Computed values

When α-In2Se3-type In2S2Se QL, atomic order S-In-S-In-Se (bottom first) (relaxed from a polar start, fourfold metal below and sixfold above) is calculated with r2SCAN+rVV10 (remark: not checked against measurements; another form is lower than the polar one), the shortest In-S distance (In with 4 neighbors) is 2.39 Å, the longest In-S distance (In with 4 neighbors) is 2.53 Å, the In-Se distance (In with 6 neighbors) is 2.64 Å and the In-S distance (In with 6 neighbors) is 2.78 Å.